At the r2SCAN level, Ca5Ga4Zn (P4/mmm) shows a Drude plasma frequency of 5.74 eV, an rms band velocity at the Fermi level of 8.09 ×10⁵ m/s, an interconnect figure of merit ρλ of 12.6 ×10⁻¹⁶ Ω m², a smallest principal plasma frequency of 5.12 eV, a largest principal value of ω_p of 6.03 eV and a resistivity scaling figure of merit ρλ for the best axis of 11.6 ×10⁻¹⁶ Ω m².
At the r2SCAN level, Cs2F12MgZn3 (R-3m) shows a Drude plasma frequency of 1.25 eV, an rms band velocity at the Fermi level of 1.82 ×10⁵ m/s, an interconnect figure of merit ρλ of 62.1 ×10⁻¹⁶ Ω m², a smallest principal plasma frequency of 0.83 eV, a largest principal value of ω_p of 1.42 eV and a resistivity scaling figure of merit ρλ for the best axis of 50.0 ×10⁻¹⁶ Ω m².
According to r2SCAN, Co2NbZn (P4/mmm) has a Drude plasma frequency of 3.34 eV, an rms band velocity at the Fermi level of 3.35 ×10⁵ m/s, an interconnect figure of merit ρλ of 16.0 ×10⁻¹⁶ Ω m², a smallest principal plasma frequency of 3.17 eV, a largest principal value of ω_p of 3.42 eV and a resistivity scaling figure of merit ρλ for the best axis of 15.5 ×10⁻¹⁶ Ω m².
At the r2SCAN level, VAl8 (I4/mmm) shows a Drude plasma frequency of 3.67 eV, an rms band velocity at the Fermi level of 4.16 ×10⁵ m/s, an interconnect figure of merit ρλ of 16.8 ×10⁻¹⁶ Ω m², a smallest principal plasma frequency of 3.43 eV, a largest principal value of ω_p of 3.78 eV and a resistivity scaling figure of merit ρλ for the best axis of 15.7 ×10⁻¹⁶ Ω m².
At the r2SCAN level, Cu2In2IrPtTi2 (P-4m2) shows a Drude plasma frequency of 2.92 eV, an rms band velocity at the Fermi level of 2.81 ×10⁵ m/s, an interconnect figure of merit ρλ of 17.0 ×10⁻¹⁶ Ω m², a smallest principal plasma frequency of 2.82 eV, a largest principal value of ω_p of 2.97 eV and a resistivity scaling figure of merit ρλ for the best axis of 16.4 ×10⁻¹⁶ Ω m².
At the r2SCAN+rVV10 level, AsLa7S5 (Cmcm) shows a Drude plasma frequency of 2.43 eV, an rms band velocity at the Fermi level of 3.45 ×10⁵ m/s, an interconnect figure of merit ρλ of 30.8 ×10⁻¹⁶ Ω m², a smallest principal plasma frequency of 1.88 eV, a largest principal value of ω_p of 2.84 eV and a resistivity scaling figure of merit ρλ for the best axis of 25.1 ×10⁻¹⁶ Ω m².
According to r2SCAN, CaYRh2Zn (Imm2) has a Drude plasma frequency of 4.12 eV, an rms band velocity at the Fermi level of 5.43 ×10⁵ m/s, an interconnect figure of merit ρλ of 16.4 ×10⁻¹⁶ Ω m², a smallest principal plasma frequency of 3.73 eV, a largest principal value of ω_p of 4.59 eV and a resistivity scaling figure of merit ρλ for the best axis of 12.4 ×10⁻¹⁶ Ω m².
At the r2SCAN level, GdOSe2V (C2/m) shows a Drude plasma frequency of 0.33 eV, an rms band velocity at the Fermi level of 1.62 ×10⁵ m/s, an interconnect figure of merit ρλ of 944 ×10⁻¹⁶ Ω m², a smallest principal plasma frequency of 0.05 eV, a largest principal value of ω_p of 0.46 eV and a resistivity scaling figure of merit ρλ for the best axis of 534 ×10⁻¹⁶ Ω m².
At the r2SCAN level, C3Ge3Sc4Ta2 (C2/c) shows a Drude plasma frequency of 2.76 eV, an rms band velocity at the Fermi level of 3.80 ×10⁵ m/s, an interconnect figure of merit ρλ of 25.8 ×10⁻¹⁶ Ω m², a smallest principal plasma frequency of 1.66 eV, a largest principal value of ω_p of 3.39 eV and a resistivity scaling figure of merit ρλ for the best axis of 17.7 ×10⁻¹⁶ Ω m².
At the r2SCAN level, Pr7Pt3 (P6_3mc) shows a Drude plasma frequency of 1.77 eV, an rms band velocity at the Fermi level of 1.93 ×10⁵ m/s, an interconnect figure of merit ρλ of 32.4 ×10⁻¹⁶ Ω m², a smallest principal plasma frequency of 1.67 eV, a largest principal value of ω_p of 1.96 eV and a resistivity scaling figure of merit ρλ for the best axis of 26.0 ×10⁻¹⁶ Ω m².
According to r2SCAN, Ni3RhSi2 (Pmc2_1) has a Drude plasma frequency of 2.91 eV, an rms band velocity at the Fermi level of 3.54 ×10⁵ m/s, an interconnect figure of merit ρλ of 22.6 ×10⁻¹⁶ Ω m², a smallest principal plasma frequency of 2.11 eV, a largest principal value of ω_p of 3.58 eV and a resistivity scaling figure of merit ρλ for the best axis of 16.1 ×10⁻¹⁶ Ω m².
At the r2SCAN level, AuBaGeMg2 (I4mm) shows a Drude plasma frequency of 4.15 eV, an rms band velocity at the Fermi level of 6.56 ×10⁵ m/s, an interconnect figure of merit ρλ of 19.3 ×10⁻¹⁶ Ω m², a smallest principal plasma frequency of 3.84 eV, a largest principal value of ω_p of 4.71 eV and a resistivity scaling figure of merit ρλ for the best axis of 18.3 ×10⁻¹⁶ Ω m².
According to r2SCAN, AuGaMgZn (R3m) has a Drude plasma frequency of 7.38 eV, an rms band velocity at the Fermi level of 11.9 ×10⁵ m/s, an interconnect figure of merit ρλ of 11.3 ×10⁻¹⁶ Ω m², a smallest principal plasma frequency of 6.00 eV, a largest principal value of ω_p of 7.98 eV and a resistivity scaling figure of merit ρλ for the best axis of 9.77 ×10⁻¹⁶ Ω m².
At the r2SCAN level, AgCu2Pd9 (P4/mmm) shows a Drude plasma frequency of 6.04 eV, an rms band velocity at the Fermi level of 4.38 ×10⁵ m/s, an interconnect figure of merit ρλ of 7.52 ×10⁻¹⁶ Ω m², a smallest principal plasma frequency of 5.84 eV, a largest principal value of ω_p of 6.14 eV and a resistivity scaling figure of merit ρλ for the best axis of 7.30 ×10⁻¹⁶ Ω m².
According to r2SCAN, Ca3Ge2PdSn3 (P-62m) has a Drude plasma frequency of 4.34 eV, an rms band velocity at the Fermi level of 6.85 ×10⁵ m/s, an interconnect figure of merit ρλ of 19.0 ×10⁻¹⁶ Ω m², a smallest principal plasma frequency of 3.51 eV, a largest principal value of ω_p of 4.70 eV and a resistivity scaling figure of merit ρλ for the best axis of 16.6 ×10⁻¹⁶ Ω m².
According to r2SCAN+rVV10, Ce2CsSe6 (Immm) has a Drude plasma frequency of 0.58 eV, an rms band velocity at the Fermi level of 0.83 ×10⁵ m/s, an interconnect figure of merit ρλ of 129 ×10⁻¹⁶ Ω m², a smallest principal plasma frequency of 0.00 eV, a largest principal value of ω_p of 1.00 eV and a resistivity scaling figure of merit ρλ for the best axis of 43.1 ×10⁻¹⁶ Ω m².